Computed values

1. ZnO (space group P63mc) doped with 2.6×10²¹ cm⁻³ H (6.25% of the O sublattice), periodic impurity array (q = 0), undoped r2SCAN latt. params., site sym. 3m, w/o SOC: LAK on r2SCAN geometries (remark: not checked against measurements; another form is close in energy, and other methods may prefer it) number of free electrons per dopant atom 1
2. SiH3Cl adsorbed on Si-terminated HfSi(210) (axes b < c < a): r2SCAN+rVV10//rev-vdW-DF2 (remark: the same calculation in rev-vdW-DF2 missed its lab check) adsorbate binding energy (negative = attractive) -1.66 eV, energy of formation from SiH4(g), HCl(g) and H2(g) -2.45 eV
3. Ge-alloyed polar Pca2₁ Hf0.5Zr0.5O2 with Ge on 6.25% of cation sites, (111) layer biaxially strained by -2%, one Hf15Zr15Ge2O64 quasirandom cell, no configurational averaging: r2SCAN+rVV10 (remark: not checked against measurements) mean strain-clamped static permittivity, electronic plus ionic 24.2, εzz^S (static, z along the film normal) 27.0, ⟨ε∞⟩ 4.85, εaa(0) at fixed strain, a being the long axis 18.9, ε22(0), electronic plus ionic, at fixed strain 25.1, clamped static relative permittivity along the polar axis c 28.6
4. amorphous SiO2 with 4.1 OH per 100 Å² of surface, TaCl5 adsorbed on a full inhibitor layer of (dimethylamino)trimethylsilane (bound by SiMe3(NMe2) + H* → SiC3H9* + C2H7N; 2.8 per nm²), less one molecule per cell,, A = 1.45 nm² per cell: rev-vdW-DF2//r2SCAN+rVV10 (remark: not checked against measurements; one patch of a glass that a learned potential made; the slab has a lower form) adsorption energy for molecular (undissociated) adsorption, negative if favourable -0.63 eV
5. amorphous In-Ga-Zn oxide (In:Ga:Zn = 1:1:4), Ga atom (bonded to 4 O; 3.46 Å from the defect) at interstitial H (charge -1; as H on metal; nearest metals Ga at 1.6 Å, In at 2.2 Å, Zn at 2.5 Å, In at 3.4 Å and Ga at 3.5 Å): LAK on r2SCAN geometries (remark: such values missed their lab check; a learned potential made the glass; usually not the lowest form at this charge; includes a lasting rearrangement of the glass) ⁷¹Ga C_Q 12.9 MHz
6. gas-phase ion-pair formation e⁻ + SiMe(OMe)2 → Si(OMe)2⁺ + CH3⁻ + e⁻: B2GP-PLYP-D3(BJ)//ωB97X-D3(BJ) (remark: not checked against measurements) thermochemical threshold at 0 K 10.13 eV
7. the gas-phase dissociation IrBr(CO)3⁻ → Ir(CO)3⁻ + Br: ωB97M-V//ωB97X-D3(BJ) (remark: not checked against measurements) E_diss at 0 K 2.63 eV
8. t-phase HfO2 (P42/nmc) doped with 6.25% Nb (cation-site basis) and 3.12% N (anion-site basis), fully relaxed, single Hf30Nb2O62N2 SQS: r2SCAN+rVV10 (remark: not checked against measurements) smallest pseudocubic lattice constant 5.049 Å, bpc (apc ≤ bpc ≤ cpc) 5.053 Å, longest pseudocubic lattice constant 5.189 Å
9. a shorted capacitor of wurtzite Al0.67Sc0.33N (0001) on Ti-ended TiN(111) and under Ru(0001), 8 cation planes thick, ordered alloy with zigzag chains of the rarer cation, rock-salt TiN and hcp Ru strained to fit the film, abrupt single-domain model, polarized away from the top interface: r2SCAN+rVV10 (remark: not checked against measurements; the bottom electrode is strained by up to 5.6%) electric field across the film thickness (negative when opposing the polarisation) 0.6 MV/cm
10. Cl on O's site in amorphous In-Ga-Zn oxide (In:Ga:Zn = 1:4:1), at an O site originally bonded to Ga at 1.91 Å, Zn at 1.92 Å, In at 2.44 Å, Fermi level at the conduction band minimum, against ½Cl2 and ½O2: DD-PBE0 (remark: a learned potential made the glass; not checked against measurements; one site in one model) ΔEf (charge +1) 1.80 eV
11. ferroelectric Pca2_1 ZrO2(001) film sandwiched between Pd(111) electrodes under short-circuit conditions, 8 cation planes thick, fcc Pd strained to fit the film, abrupt single-domain model, polarization counted from cubic fluorite, planes counted from the interface that the polarization points away from: r2SCAN+rVV10 (remark: not checked against measurements; the electrode is strained by up to 5.9%) layer-averaged cation Bader charge (cation layer 1) 2.60 e, layer-averaged cation Bader charge (cation layer 2) 2.68 e, layer-averaged cation Bader charge (cation layer 3) 2.68 e, layer-averaged cation Bader charge (cation layer 4) 2.68 e, layer-averaged cation Bader charge (cation layer 5) 2.68 e, layer-averaged cation Bader charge (cation layer 6) 2.68 e
12. pristine (-111) facet of m-ZrO2, surface Zr atom (bonded to 6 O, and to O of the adsorbate; 1.4 Å below the adsorbate-free surface's top heavy atom) beside intact adsorbed MoO2Cl2, adsorbed at an areal density of 0.75/nm²: r2SCAN ΔSCF on r2SCAN+rVV10 geometries (remark: its lab check passed, but had no case like this; its calibration, in a metal, may not carry over; at best metastable, as a reacted form is lower; less sure for a transition metal in a compound) binding energy Eb of the zirconium 3d5/2 level with respect to the vacuum level of the surface without adsorbates (calibrated to one measured line) 186.66 eV